Compound	Theory	Result
I41/amd TiO2(112) on P21/c La2Si2O7(011)	r2SCAN+rVV10 with HSE06 band edges	valence offset (film less substrate) -2.09 eV; conduction offset (film less substrate) -5.44 eV
β-(Al₀.₂₅Ga₀.₇₅)₂O₃/β-AlIn₀.₂₅Ga₀.₇₅O₃ heterojunction, pseudomorphic on β-Ga₂O₃(010)	a dielectric-dependent hybrid + SOC	electron barrier from the first layer into the second 0.150 eV; calculated first layer's gap 5.440 eV; calculated second layer's gap 5.733 eV
Pnma SrH2(001) on P63mc ZnS(10-10) [4H polytype]	r2SCAN+rVV10 with HSE06 band edges	valence offset (film less substrate) -0.87 eV; conduction offset (film less substrate) -0.11 eV
ZrSi on diamond(110)	DFT (r2SCAN)	interface energy 3.87 J/m²